First-principles data

HfN (hafnium nitride) (space group P6₃/mmc), started as P63/mmc; revTPSS; average DOS within approximately ±0.2 eV of the Fermi level 0.259 states/eV per atom
La8 P2 S1 Se1 Te4 (space group C2/m); r2SCAN+SOC (remark: doubtful: it includes the strain energy of another functional's geometry); E_form -2.0 eV per atom
Al1 Co2 Ta2 (space group P4/mbm), +1.5% biaxial strain in the (001) plane; DFT-r2SCAN (remark: doubtful: the k-mesh, or the interpolation on it, may be too coarse); average DOS within approximately ±0.2 eV of the Fermi level 0.632 states/eV per atom
Au1 F6 Ir1 (space group R3̄); SevenNet-0 (machine-learned potential) (remark: doubtful: it relaxed to a cell whose proportions differ from the given one's by over 8%); Voigt–Reuss–Hill shear modulus 5.66 GPa; VRH-averaged elastic modulus E 14.64 GPa; second-order elastic constant C11 15.77 GPa; second-order elastic constant C12 4.66 GPa; second-order elastic constant C13 16.52 GPa; second-order elastic constant C33 37.69 GPa
Cs2CrF4 (space group I4/mmm); DFT (LDA) (remark: not the ground state); largest on-site spin moment 3.910 μ_B
Ga1 In2 Zr1 (space group I4/mmm); SCAN (remark: doubtful: it includes the strain energy of another functional's geometry); E_form -0.5 eV per atom
Al6 Ni1 Ti1 (space group C2/m), C2/m order with 83% unlike pairs; BLYP; computed band-gap energy 0.0 eV
Au2 Mo3 V1 (space group P1), on the lattice of Nb3VAu2; DFT-HSE06; computed band-gap energy 0.0 eV
VMoB (space group Cmcm); DFT-r2SCAN; mass per unit volume 7.708 g/cm3; average nearest-neighbor distance 2.151 Å; lattice parameter a 3.090 Å; unit-cell parameter b 14.45 Å; lattice constant c 3.045 Å; avg. NN distance at the V site (6 neighbors) 2.283 Å
orthorhombic CaZrO3 (space group Pnma), +0.8% uniaxial strain along [010]; DFT-PBEsol; median of the energy distribution of optical transitions 7.881 eV; ΔE vs. the undeformed cell 0.543 meV atom⁻¹; stress along the uniaxial loading direction (positive for tension) 1.935 GPa
Ni2 Rh4 Ta1 W1 (space group P1); DFT-r2SCAN; computed band-gap energy 0.0 eV
zinc-blende ZnPo; DFT-r2SCAN; polycrystalline longitudinal sound velocity 3.088 km/s; speed of sound (shear waves, polycrystal) 1.658 km/s; ΘD (elastic) 174.3 K
Hf3CrN4 (space group R-3m); DFT-r2SCAN; average DOS within approximately ±0.2 eV of the Fermi level 0.273 states/eV per atom; spin polarization around the Fermi energy -13.55 %; largest on-site spin moment 2.399 μ_B
Ni1 Sn2 U1 (space group P4/nmm); DFT-PBEsol (remark: not the ground state; without LO-TO splitting); highest phonon wavenumber at q = 0 (without LO–TO splitting) 186 1/cm
Ga2 In1 (space group I4/mmm), +2% uniaxial strain along [100]; DFT-r2SCAN; cell volume per atom 21 Å³/atom
Cd1 Ge1 P1 Sb1 (space group Cc), P1 order with 67% unlike pairs; DFT-PBEsol; energy per atom referenced to the I212121 atomic arrangement -28.57 meV atom⁻¹
delafossite PdCoO₂ (space group R3̄m), +1% uniaxial strain along [0001]; DFT-HSE06; average DOS within approximately ±0.2 eV of the Fermi level 0.079 states/eV per atom; ΔE vs. the undeformed cell 1.806 meV atom⁻¹; stress along the uniaxial loading direction (positive for tension) 5.684 GPa
Li12As2BiP (space group Imm2), -2.4% uniaxial strain along [010]; DFT-r2SCAN; lattice parameter a 4.421 Å; unit-cell parameter b 15.40 Å; lattice constant c 7.671 Å; mass per unit volume 3.009 g/cm3; average nearest-neighbor distance 2.519 Å; shortest Bi–neighbor distance in the first coordination shell 2.650 Å
BeMg3S4 (space group I-42m); DFT-HSE06 (remark: doubtful: it includes the strain energy of another functional's geometry); E_form -1.4 eV per atom
Bi2 Tl1 (space group P6/mmm); DFT-PBEsol; average DOS within approximately ±0.2 eV of the Fermi level 0.468 states/eV per atom; average Fermi velocity 10.76 10⁵ m/s
Ag1 Cu1 Fe2 O4 (space group P6̄m2); SevenNet-l3i5 (machine-learned potential); lowest zone-center optical phonon frequency (negative if imaginary) 46.78 1/cm
S7 Te1 V1 W3 (space group P3m1), spins alternating (10-10) planes; rev-vdW-DF2; cell volume per atom 19 Å³/atom
Au1 Pd1 (space group R3̄m), -1.5% biaxial strain in the (11-20) plane; DFT-r2SCAN; cell volume per atom 16 Å³/atom
Ba2FeF6 (space group I4/mmm), spins ferromagnetic; vdW-DF-cx; net spin moment 0.4 μ_B/atom
InF (indium monofluoride) (space group Fm3̄m); DFT-r2SCAN; harmonic average of the effective mass of holes over crystal directions 0.265 m_e
Bi3 H4 Mn1 N1 S6 (space group R3); PET-OMat-S (machine-learned potential); cell volume per atom 20 Å³/atom
Co6 In2 Sb1 Sn1 (space group P6̄m2); BLYP; average DOS within approximately ±0.2 eV of the Fermi level 1.569 states/eV per atom; spin polarization around the Fermi energy -59.17 %; largest on-site spin moment 1.215 μ_B
Sn1 Ti2 (space group P6₃/mmc), +1.2% shear strain between [1-100] and [0001]; DFT-PBEsol; ΔE vs. the undeformed cell 0.428 meV atom⁻¹; shear stress component 0.645 GPa
4H-silicon carbide; TASK; average electron effective mass 0.33 m_e; vs experiment: electron mass 0.36 m_e (4H, 300 K)
Cr1 Mo2 N1 Ni1 (space group P4/mmm); MACE-MPA-0 (machine-learned potential); E_form -0.1 eV per atom
AgRh2CoAl4 (space group R-3m); DFT (LDA) (remark: doubtful: it includes the strain energy of another functional's geometry); E_form -0.7 eV per atom
N3Cl (space group Cmc21), at 1 GPa; DFT-r2SCAN; average electron effective mass 1.51 m_e